DFT results

| Crystal | System | Theory | Remark | Log10 of the forward rate constant in s⁻¹ (200 °C) | Log10 of the forward rate constant in s⁻¹ (300 °C) | Log10 of the forward rate constant in s⁻¹ (400 °C) | Log10 of the backward rate constant in s⁻¹ (300 °C, per site at unit coverages) |
|---|---|---|---|---|---|---|---|
| the reaction CCHCCH(O)CH2CH2CC* → CCCH2CH2CH(C)O* + CHC* on Ir(100) | - | harmonic transition-state theory on rev-vdW-DF2 | this method missed its lab check on barriers | -1.2 | 1.3 | 3.2 | -0.2 |
| reaction CH3CH2OH* → CH2CH2OH* + H* on Ru(0001) precovered with 1.3 DMPD per nm² | 1.59 nm² cell, dmpd: 2,4-dimethylpentadienyl | harmonic transition-state theory on r2SCAN+rVV10//rev-vdW-DF2 | the same calculation in rev-vdW-DF2 missed its lab check on clean surfaces' barriers | 6.8 | 7.7 | 8.4 | 5.7 |